Simulation summary

Q: What does PET-MAD-S 1.6+D3(BJ) (machine-learned potential) give for InGa2As3 [C222]?
A: The E_f is -0.40 eV/atom.